DFT results

We ran DFT-PBEsol on Li₂HCl (P4/mmm, tetragonal) (remark: doubtful: the cell and its end members may not have kept one structure) and found that its mixing energy relative to LiCl and LiH in the Fm-3m structure is 123.0 meV per atom.